Computed values

Al2CuTi2 (R3m) (+2% uniaxial strain parallel to [0001]) was studied in EAM (force field), where its volume equals 16.6 Å³ per atom.